We ran HSE06 hybrid DFT on laurionite-type Pb(OH)I and found that its calculated min. direct gap is 3.81 eV.
When BeB6 [Fm-3m] is calculated with DFT (PBE), the shear modulus G is 105 GPa and the Young's modulus is 269 GPa.
When inverse spinel Mn2FeO4 [Imma] is calculated with r2SCAN meta-GGA, the magnetic moment per atom is 0.0 μB/atom. In experiments on Mn2FeO4 (spinel), the saturation moment per atom is 0.221 μB.
When UIrGe2 [Immm] is calculated with r2SCAN meta-GGA, the magnetic moment per atom is 0.0 μB/atom.
When NaCuSe [P63mc] is calculated with r2SCAN meta-GGA, the density is 4.06 g/cm3, the energy above the convex hull of competing phases is 93 meV per atom and the cohesive energy per atom is 3.17 eV atom⁻¹.
We ran r2SCAN+U on Fe3RhF12 [R-3c] and found that its magnetic moment per atom is 0.0 μB/atom.
We ran DFT (PBE) on HB2O2 [I-42d] and found that its volume is 33 Å³/atom.
We ran DFT (PBE) on La3Sn2I [C2/m] and found that its calculated VBM–CBM gap is 0.0 eV.
We ran r2SCAN+rVV10 on KGdPdO3 [C2/m] and found that its maximum local moment m_max is 6.84 Bohr magnetons, its μ_0M_s is 0.00 T and its energetic preference for ferromagnetism over the lowest-lying alternative ordering is -2 meV per magnetic atom.
We ran DFT (PBE) on Sc2B3C9 [Pm] and found that its magnetic moment per atom is 0.0 μB/atom.
We ran r2SCAN+rVV10 on CaCoB [P4/nmm] and found that its volume is 17 Å³/atom.
We ran r2SCAN+rVV10 on Cs2Rb5In2Br9 [Amm2] and found that its volume is 44 Å³/atom.
We ran r2SCAN+U on MnCrI4 [P2/c] and found that its maximum local moment m_max is 4.62 Bohr magnetons, its μ_0M_s is 0.00 T and its energetic preference for ferromagnetism over the lowest-lying alternative ordering is -1 meV per magnetic atom.
When CaMnSi2 [Cmcm] is calculated with r2SCAN meta-GGA, the maximum local moment m_max is 3.35 Bohr magnetons, the μ_0M_s is 0.00 T, the magnitude of the spin polarisation P at the Fermi energy is 0.0 % and the energetic preference for ferromagnetism over the lowest-lying alternative ordering is -84 meV per magnetic atom.
We ran DFT (PBE) on TiMnP [P-62m] and found that its density is 5.90 g/cm3, its energy above the convex hull of competing phases is -99 meV per atom, its cohesive energy per atom is 5.26 eV atom⁻¹ and its total DOS at the Fermi energy is 0.60 per eV per atom.
We ran r2SCAN+rVV10 on RbNaS3 [Cmc2_1] and found that its volume is 27 Å³/atom.
When IrPTe [P2_13] is calculated with r2SCAN meta-GGA, the enthalpy of formation is -0.6 eV atom⁻¹.
We ran r2SCAN meta-GGA on Fe2SnS4 [I4] and found that its calculated min. direct gap is 1.09 eV.
We ran DFT (PBE) on CsLi4Cl5 [Pmmn] and found that its magnetic moment per atom is 0.0 μB/atom.
We ran r2SCAN meta-GGA on NaCuS2 [P4/nmm] and found that its enthalpy of formation is -0.5 eV atom⁻¹.
When Cs2AgCl4 [Cmmm] is calculated with r2SCAN with spin-orbit coupling, the r²SCAN band gap including spin–orbit coupling is 0.12 eV.
When TlInP2 [P-42_1m] is calculated with r2SCAN+rVV10, the calculated VBM–CBM gap is 1.0 eV.
We ran r2SCAN meta-GGA on Li2WReO6 [R3] and found that its volume is 10 Å³/atom.
When CaNiGeH [P4/nmm] is calculated with DFT (PBE), the enthalpy of formation is -0.5 eV atom⁻¹.
We ran r2SCAN meta-GGA on Rb2MnCl6 [Fm-3m] and found that its calculated min. direct gap is 1.51 eV.
When K2TlTaTe4 [I-42m] is calculated with r2SCAN+rVV10, the magnetic moment per atom is 0.0 μB/atom.
We ran r2SCAN+rVV10 on YSeBr [Pmmn] and found that its volume is 31 Å³/atom.
When C3PO2 [P1] is calculated with r2SCAN meta-GGA, the density is 2.26 g/cm3, the energy above the convex hull of competing phases is 68 meV per atom and the cohesive energy per atom is 6.24 eV atom⁻¹.
When Li5Mg3Pt8 [Pm-3m] is calculated with r2SCAN meta-GGA, the enthalpy of formation is -0.7 eV atom⁻¹.
When CsTaF6 [P63mc] is calculated with DFT (PBE), the enthalpy of formation is -3.3 eV atom⁻¹.
We ran r2SCAN meta-GGA on Rb2BaPo2 [P-3m1] and found that its enthalpy of formation is -1.3 eV atom⁻¹.
We ran DD-r2SCANH on KAlO2 [I-42d] and found that its offset of the lowest direct gap above the band gap computed with DD-r²SCANH is 0.00 eV.